formula  symmetry  case  functional  remark  result
Nb3Hf3B4  Amm2  -  DFT (r2SCAN)  -  electronic DOS in a window of about ±0.4 eV centered on the Fermi energy 0.590 states/eV per atom; E_mix (ref. Nb3B2 and Hf3B2, both P4/mbm) -10.26 meV/atom
AlZr2Sc  P4/mmm  neutral vacant Zr site, supercell of 32 atoms  DFT (r2SCAN)  -  electronic DOS in a window of about ±0.4 eV centered on the Fermi energy 0.988 states/eV per atom
LaPt  Cmcm  neutral La vacancy, 24-atom cell  OFR2  -  electronic DOS in a window of about ±0.4 eV centered on the Fermi energy 0.675 states/eV per atom
hexagonal FeMnP  -  neutral P-on-Fe antisite, supercell of 27 atoms  vdW-DF-C09  -  electronic DOS in a window of about ±0.4 eV centered on the Fermi energy 0.741 states/eV per atom; spin polarization near EF -45.16 %; total magnetic moment per cell 32.7 Bohr magnetons; highest spin magnetic moment among all atomic sites 2.818 Bohr magnetons
Y8P3Te4Se  R-3m  La substituting for Y (next to 3 P and 3 Te), 1 in 16  hybrid DFT (HSE06)  -  electronic DOS in a window of about ±0.4 eV centered on the Fermi energy 0.313 states/eV per atom
Sn4GaMg3  Pmmm  -  hybrid DFT (HSE06)  doubtful  electronic DOS in a window of about ±0.4 eV centered on the Fermi energy 0.344 states/eV per atom
AgPt2  P21/m  -  DFT (LDA)  -  electronic DOS in a window of about ±0.4 eV centered on the Fermi energy 1.018 states/eV per atom
HgSn2Pb3Te6  Pm  -  DFT (LDA)  -  electronic DOS in a window of about ±0.4 eV centered on the Fermi energy 0.196 states/eV per atom
Sn5AlMn6Zr  P-6m2  -  DFT (LDA)  -  electronic DOS in a window of about ±0.4 eV centered on the Fermi energy 0.742 states/eV per atom; spin polarization near EF 15.39 %; highest spin magnetic moment among all atomic sites 2.044 Bohr magnetons
Ti2Ge  I4/mcm  Al substituting for Ge, 1 in 8  r2SCAN+SOC  -  electronic DOS in a window of about ±0.4 eV centered on the Fermi energy 0.638 states/eV per atom
InTi2S  R-3m  Hf at the Ti position, site fraction 1/14  r2SCAN+SOC  -  electronic DOS in a window of about ±0.4 eV centered on the Fermi energy 0.786 states/eV per atom
Pd3MgP  P-1  neutral Pd-on-P antisite, supercell of 30 atoms  DFT (r2SCAN)  -  electronic DOS in a window of about ±0.4 eV centered on the Fermi energy 0.387 states/eV per atom
Cu5AgPd2  I4/mmm  neutral vacant Ag site, supercell of 32 atoms  HSE12  -  electronic DOS in a window of about ±0.4 eV centered on the Fermi energy 0.217 states/eV per atom
Ti2CaO4  Cmcm  Na at the Ti position, 25% Na-doped  hybrid DFT (HSE06)  -  electronic DOS in a window of about ±0.4 eV centered on the Fermi energy 0.034 states/eV per atom
Ge5Si5C2  P1  neutral vacant Ge site (site 4 of 5), supercell of 24 atoms  DFT (r2SCAN)  -  electronic DOS in a window of about ±0.4 eV centered on the Fermi energy 0.186 states/eV per atom
Ta3NbCo8  P-4m2  -  DFT (r2SCAN)  -  electronic DOS in a window of about ±0.4 eV centered on the Fermi energy 1.002 states/eV per atom; spin polarization near EF 3.62 %; highest spin magnetic moment among all atomic sites 1.527 Bohr magnetons
In14Ni3Pd3  R3m  Tl at the In position (next to 4 In and 3 Ni), site fraction 1/28  r2SCAN+SOC  -  electronic DOS in a window of about ±0.4 eV centered on the Fermi energy 0.258 states/eV per atom
HfTa2WSi2  Fmm2  -  DFT (PBEsol)  -  electronic DOS in a window of about ±0.4 eV centered on the Fermi energy 0.607 states/eV per atom
YRh5SnP2  P4/mmm  neutral N interstitial, 36-atom cell  r2SCAN+rVV10  -  electronic DOS in a window of about ±0.4 eV centered on the Fermi energy 0.389 states/eV per atom
Ag2Pd  Pnma  neutral vacant Ag site (site 2 of 2), supercell of 36 atoms  DFT (r2SCAN)  -  electronic DOS in a window of about ±0.4 eV centered on the Fermi energy 0.337 states/eV per atom
IrRuLaP2  I-4m2  -  hybrid DFT (HSE06)  -  electronic DOS in a window of about ±0.4 eV centered on the Fermi energy 0.316 states/eV per atom
Cu2AgO4  C2/c  -  DFT (r2SCAN)  -  electronic DOS in a window of about ±0.4 eV centered on the Fermi energy 0.371 states/eV per atom
Fe3MnN4  I-42m  Cu at the Mn position, site fraction 1/4  DFT (PBEsol)  -  electronic DOS in a window of about ±0.4 eV centered on the Fermi energy 0.667 states/eV per atom
Cu7Co5  Cmmm  -  DFT (PBEsol)  -  electronic DOS in a window of about ±0.4 eV centered on the Fermi energy 0.900 states/eV per atom; spin polarization near EF -60.86 %; highest spin magnetic moment among all atomic sites 1.632 Bohr magnetons
NiCo4Fe3B4  Amm2  Cr at the Fe position (next to 4 B, 6 Co, 4 Fe and 1 Ni), site fraction 1/9  HSE03  -  electronic DOS in a window of about ±0.4 eV centered on the Fermi energy 0.315 states/eV per atom; spin polarization near EF -29.44 %; total magnetic moment per cell 42.58 Bohr magnetons; highest spin magnetic moment among all atomic sites 2.865 Bohr magnetons
Mn5Si3-type Nb5Si3  -  As at the Nb position (8-fold site), site fraction 1/20  hybrid DFT (HSE06)  -  electronic DOS in a window of about ±0.4 eV centered on the Fermi energy 0.513 states/eV per atom
Pd2B  Pnnm  Al at the Pd position, site fraction 1/16  hybrid DFT (HSE06)  -  electronic DOS in a window of about ±0.4 eV centered on the Fermi energy 0.189 states/eV per atom
Sc6GeSe2S3  C2/m  Lu substituting for Sc (site 2 of 2), 1 in 18  DFT (r2SCAN)  -  electronic DOS in a window of about ±0.4 eV centered on the Fermi energy 0.443 states/eV per atom
Mo3Ti5N4  Pmm2  Bi at the Mo position (site 1 of 3), site fraction 1/6  DFT (r2SCAN)  -  electronic DOS in a window of about ±0.4 eV centered on the Fermi energy 0.607 states/eV per atom
hexagonal Sb2Te  -  Ag at the Sb position (site 3 of 3), 16.7% Ag-doped  rev-vdW-DF2  -  electronic DOS in a window of about ±0.4 eV centered on the Fermi energy 0.536 states/eV per atom
Ag3ZrSc4  P4/mmm  Pt at the Ag position (14-fold site), site fraction 1/12  r2SCAN+SOC  -  electronic DOS in a window of about ±0.4 eV centered on the Fermi energy 0.960 states/eV per atom
WP2  C2/m  Cl substituting for P (6-fold site), 1 in 24  DFT (PBEsol)  -  electronic DOS in a window of about ±0.4 eV centered on the Fermi energy 0.367 states/eV per atom